Simulation summary

compound, space group, system, method, remark, result
cubic GaAs, No. 216, "Cr_Ga at the Ga core of the perfect 60° dislocation, Burgers vector 1/2⟨110⟩, line along ⟨110⟩, glide plane (111), core structure: glide set, with a 5/7 ring and a single period, one defect per 16.0 Å of line", HSE06 on r²SCAN geometries, "not checked against measurements; includes the potential of a charged line, which depends on the cell", core-site defect level (0/-1) above bulk Ev 0.41 eV
cubic C, No. 227, "Co substituting for C at the Lomer dislocation, Burgers vector 1/2⟨110⟩, line along ⟨110⟩, glide plane (001), core structure: 5/7 ring, one defect per 10.1 Å of line", r2SCAN meta-GGA, not checked against measurements; the crystal between the cell's cores is strongly sheared, "core-site defect level (+1/0) above bulk Ev 0.21 eV; core-site defect level (0/-1) above bulk Ev 2.02 eV; +1/0 charge-state transition energy in the bulk crystal, away from the dislocation, referenced to the bulk valence band edge 1.60 eV; 0/-1 charge-state transition energy in the bulk crystal, away from the dislocation, referenced to the bulk valence band edge 2.96 eV; -1/-2 charge-state transition energy in the bulk crystal, away from the dislocation, referenced to the bulk valence band edge 4.20 eV"
BP, F-43m, "interstitial Cu at the P core of the 30° Shockley partial, Burgers vector 1/6⟨112⟩, line along ⟨110⟩, glide plane (111), core structure: glide set, with its core atoms paired along the line, one defect per 12.8 Å of line", r2SCAN meta-GGA, "not checked against measurements; includes the potential of a charged line, which depends on the cell", core-site defect level (+1/-1) above bulk Ev 0.45 eV
SiC, P63mc, "V on Si's site at the C core of the basal 90° Shockley partial, 4H polytype, Burgers vector 1/3⟨1-100⟩, line along ⟨11-20⟩, glide plane (0001), core structure: glide set, with the single-period reconstruction, one defect per 12.3 Å of line", r2SCAN meta-GGA, not checked against measurements, "core-site defect level (+1/0) above bulk Ev 0.90 eV; core-site defect level (0/-1) above bulk Ev 1.85 eV; +1/0 charge-state transition energy in the bulk crystal, away from the dislocation, referenced to the bulk valence band edge 0.98 eV; 0/-1 charge-state transition energy in the bulk crystal, away from the dislocation, referenced to the bulk valence band edge 1.76 eV"
cubic Ge, No. 227, "Pd substituting for Ge at an undissociated screw dislocation, Burgers vector 1/2⟨110⟩, line along ⟨110⟩, core structure: glide set, reconstructed with a double period, one defect per 16.1 Å of line", r2SCAN meta-GGA, not checked against measurements, "+1/0 charge-state transition energy in the bulk crystal, away from the dislocation, referenced to the bulk valence band edge 0.03 eV; 0/-1 charge-state transition energy in the bulk crystal, away from the dislocation, referenced to the bulk valence band edge 0.31 eV"
cubic ZnSe, No. 216, "As substituting for Se at the Se core of a 30° Shockley partial, b = 1/6⟨112⟩, ξ ∥ ⟨110⟩, slip plane (111), lowest-energy core configuration found, one defect every 16.0 Å along the line", HSE06 on r²SCAN geometries, "not checked against measurements; includes the potential of a charged line, which depends on the cell", core-site defect level (+1/-1) above bulk Ev 1.92 eV
GaN, P63mc, "Be on Ga's site at the threading mixed (a+c) dislocation, Burgers vector 1/3⟨11-23⟩, line along [0001], glide plane (1-100), lowest core structure found, one defect per 10.4 Å of line", r2SCAN meta-GGA, not checked against measurements, core-site defect level (0/-1) above bulk Ev 0.79 eV
AlAs, F-43m, "Al vacancy at the As core of the 30° Shockley partial, Burgers vector 1/6⟨112⟩, line along ⟨110⟩, glide plane (111), core structure: glide set, with its core atoms paired along the line, one defect per 16.1 Å of line", r2SCAN meta-GGA, not checked against measurements, "+3/+1 charge-state transition energy in the bulk crystal, away from the dislocation, referenced to the bulk valence band edge 0.27 eV; +1/0 charge-state transition energy in the bulk crystal, away from the dislocation, referenced to the bulk valence band edge 0.34 eV; 0/-1 charge-state transition energy in the bulk crystal, away from the dislocation, referenced to the bulk valence band edge 0.56 eV; -1/-2 charge-state transition energy in the bulk crystal, away from the dislocation, referenced to the bulk valence band edge 0.85 eV; -2/-3 charge-state transition energy in the bulk crystal, away from the dislocation, referenced to the bulk valence band edge 1.19 eV"
hexagonal AlN, No. 186, "H substituting for N at a c-type threading screw dislocation (TSD), pure screw, b = [0001] along its own line, minimum-energy core found, single defect in a cell 10.0 Å long along the line", r2SCAN meta-GGA, not checked against measurements, "core-site defect level (+2/+1) above bulk Ev 1.73 eV; core-site defect level (+1/0) above bulk Ev 1.90 eV; core-site defect level (0/-1) above bulk Ev 3.23 eV; +2/0 charge-state transition energy in the bulk crystal, away from the dislocation, referenced to the bulk valence band edge 2.60 eV; 0/-1 charge-state transition energy in the bulk crystal, away from the dislocation, referenced to the bulk valence band edge 4.14 eV; -1/-2 charge-state transition energy in the bulk crystal, away from the dislocation, referenced to the bulk valence band edge 4.74 eV"
cubic InP, No. 216, "In-site As at the 90° P-core Shockley partial, Burgers vector 1/6⟨112⟩, line along ⟨110⟩, glide plane (111), core structure: glide set, with the double-period reconstruction, one defect per 16.7 Å of line", r2SCAN meta-GGA, not checked against measurements, "core-site defect level (0/-2) above bulk Ev 0.82 eV; +2/+1 charge-state transition energy in the bulk crystal, away from the dislocation, referenced to the bulk valence band edge 0.32 eV; +1/0 charge-state transition energy in the bulk crystal, away from the dislocation, referenced to the bulk valence band edge 0.64 eV"
Si, Fd-3m, "interstitial Mn at the perfect 60° dislocation, Burgers vector 1/2⟨110⟩, line along ⟨110⟩, glide plane (111), core structure: glide set, with a 5/7 ring and its core atoms paired along the line, one defect per 15.4 Å of line", r2SCAN meta-GGA, not checked against measurements, "+2/+1 charge-state transition energy in the bulk crystal, away from the dislocation, referenced to the bulk valence band edge 0.04 eV; +1/0 charge-state transition energy in the bulk crystal, away from the dislocation, referenced to the bulk valence band edge 0.47 eV"
cubic AlSb, No. 216, "Sb-site O at the 30° Al-core Shockley partial, Burgers vector 1/6⟨112⟩, line along ⟨110⟩, glide plane (111), core structure: glide set, with its core atoms paired along the line, one defect per 17.5 Å of line", r2SCAN meta-GGA, not checked against measurements, "+1/-1 charge-state transition energy in the bulk crystal, away from the dislocation, referenced to the bulk valence band edge 0.53 eV"